First-principles data

r²SCAN+rVV10 run on BeSbF5 [P4/n] finished: net magnetization = 0.00 μ_B/atom
r²SCAN run on Cu₃La₂As₃ [P6₃22, no. 182] finished: net magnetization = 0.00 μ_B/atom